DFT results

NiPt3 (P4/nmm); DFT (PBEsol); lattice parameter a 2.738 angstrom; unit-cell edge length c 14.83 angstrom; calculated density 19.24 g/cc; average nearest-neighbour interatomic distance 2.616 angstrom